4H-SiC, N interstitial, 4H, q = -1 / r²SCAN / Bader charge on a single C atom at 3.3 Å from the defect centre: -2.73 e / Bader charge on a single Si atom at 3.3 Å from the defect centre: 2.72 e / Bader charge on a single Si atom at 3.6 Å from the defect centre: 2.77 e / mean Bader charge on 2 C atoms at 3.8 Å from the defect centre: -2.76 e
bulk Ge (Fd-3m) containing Bi_Ge defects at a site fraction of 1.85% (8.1×10²⁰ cm⁻³), periodically doped with neutral impurities, r2SCAN cell parameters from before doping, excluding SOC, CB edge read at the L point / LAK on r2SCAN geometries (remark: the same calculation in HSE06 missed its lab check) / Burstein–Moss shift of the undoped host at the same electron concentration in the rigid-band approximation: 0.397 eV / optical effective mass m*_opt from rigidly filling the undoped host's conduction band with as many electrons: 0.188 m0 / unscreened ħω_p (undoped host, rigid bands, same electron concentration): 2.44 eV
amorphous mixed oxide of indium, gallium and zinc in the atomic proportions 3:1:1, In atom (bonded to 6 O at 2.09 to 2.57 Å), pristine, quenched model 3 / r2SCAN with semicore states (remark: such values missed their lab check, which had only other elements; a learned potential made the glass) / ¹¹⁵In C_Q: 108 MHz
RuO2(ads) → RuO(ads) + O(ads) on Ru(0001) at a N precoverage of 5.9 nm⁻², in-plane cell area 1.02 nm² / RPBE//rev-vdW-DF2 / activation energy from the adsorbed reactant: 0.49 eV / activation barrier for the back reaction starting from separately adsorbed products: 0.87 eV / coverage-induced shift of the transition-state energy from its clean-surface value, both relative to the gas phase: 0.92 eV
the gas-phase ion-pair formation e⁻ + SiCpMe2 → SiMe2⁺ + Cp⁻ + e⁻ / CCSD(T)//ωB97X-D3(BJ) (remark: not checked against measurements) / 0 K thermochemical limit for the reaction: 8.06 eV
NiSi2(331), fluorite structure, unreconstructed, terrace ending in a whole Si-Ni-Si layer, vicinal to (111), third lowest-energy edge termination in PBEsol at midway chemical potentials, whose least coordinated atom is Si with 4 neighbours, with 1 more Si atom per period than the crystal and its terraces would have / RPBE on rescaled PBEsol geometries (remark: not checked against measurements) / surface energy (chemical potentials midway between the pure elements' limits): 1.25 J/m^2
orthorhombic ZrO2 [Pca21], Ir dopant on a Zr site / DD-RSH-CAM (remark: spin-orbit coupling matters here, and is left out; less sure for a partly filled d or f shell) / (1−/3−) thermodynamic transition level above the valence band edge: 4.55 eV / (1−/3−) thermodynamic transition level below the conduction band edge: 1.91 eV
low-density a-InGaZnO4 (ρ = 5.53 g/cm³), Ga atom (with a share of the trapped electrons; neighbours O at 1.81, 1.85 and 1.89 Å; nearest metal Zn at 2.59 Å; 1.56 Å from the defect) at an O vacancy (charge 0; the missing O was bonded to 1 In, 1 Ga and 1 Zn; nearest metals Ga at 1.6 Å, In at 1.8 Å, Zn at 1.9 Å, Zn at 3.1 Å and Zn at 3.1 Å) / HSE06 ΔSCF on r2SCAN geometries (remark: not checked against measurements; a learned potential made the glass; includes a lasting rearrangement of the glass) / Ga 2p core-level shift (CLS) from the mean Ga binding energy in the pristine film: -0.60 eV
gaseous Zr(MeCp), name: (methylcyclopentadienyl)zirconium / ωB97M-V without VV10//ωB97X-D3(BJ) (remark: not checked against measurements; a ground state's spin is unsure) / isotropic static electronic polarizability: 32.4 Å^3
gaseous Zr(iPr)(OMe)2, name: isopropyldimethoxozirconium / ωB97M-V//ωB97X-D3(BJ) (remark: not checked against measurements) / adiabatic EA: 0.27 eV
the gas-phase dissociative ionization e⁻ + GaH2(SMe) → GaH2 + SMe⁺ + 2 e⁻ / B2GP-PLYP-D3(BJ)//ωB97X-D3(BJ) (remark: not checked against measurements) / 0 K thermochemical limit for the reaction: 12.69 eV
zinc-blende SiGe [F-43m], complex of a P dopant on a Ge site and a Si monovacancy, an ordered alloy, charge -1, spin 1, about C3v symmetry, nucleus: Ge with 4 Si at 2.40 to 2.42 Å, 4.12 Å from the atom with the most spin, mean of 6 alike / DD-PBE0 on HSE06 geometries (remark: the ground state is unsure) / net spin within the atom's Voronoi cell: 0.031 electrons
Ta(C2H5)(CH3)3Cl adsorbed on the Al-terminated Al3Ta(110) surface / RPBE//rev-vdW-DF2 (remark: the same calculation in rev-vdW-DF2 missed its lab check) / formation energy relative to Ta(s), CH4(g), HCl(g) and H2(g): 4.29 eV
distorted cubic TaN(100) without adsorbates, C atom (in C4F2; bonded to C, and to N and 2 Ta of the surface) of reacted hexafluorobutadiene (split into C4F2 (on N and Ta) and 4 × F (on Ta)), surface coverage 0.65 nm⁻² / r2SCAN ΔSCF on r2SCAN+rVV10 geometries (remark: not checked against measurements; the thin slab distorts; the surface is metastable, as it has a lower form; the slab is probably too thin, so it may be 0.4 eV off; other products may be lower) / C 1s XPS chemical shift vs. C bonded to 2 F and C in C4F6 vapor with the adsorbate-free substrate's work function added: -8.50 eV / C 1s XPS shift, initial-state part (ref. C bonded to 2 F and 1 C in C4F6 gas, Φ of adsorbate-free surface added): -4.99 eV / final-state term of the C 1s CLS (ref. C bound to 2 F and C in C4F6 gas, adsorbate-free surface WF added): -3.51 eV
the reaction NbCl5(g) + 13/2 SiH3Cl(g) → NbSi2(s) + 5/4 SiCl4(g) + 13/4 SiH2Cl2(g) + 13/2 H2(g) / CCSD(T) with measured sublimation enthalpies and rev-vdW-DF2's formation energy of the solid / ΔH_298K for the reaction: -3.95 eV
the Σ5 (210)[001] symmetric tilt grain boundary in bcc Mo / GGA-PBEsol (remark: not checked against measurements) / work of separation: 4.90 J/m^2